DFT results

Calculations on cubic ordered Hg$_{0.25}$Cd$_{0.75}$Te (P-43m) with r²SCAN+rVV10 yield a lattice thermal conductivity in its best direction at 300 K by the Boltzmann equation in r2SCAN of 1.24 W/(m K).

Calculations on orthorhombic CaZn$_2$O$_3$ (Cmc2$_1$) with r2SCAN yield a density of 4.54 g/cm³, an energy above competing phases of 44 meV/atom and a cohesive energy of 4.36 eV/atom.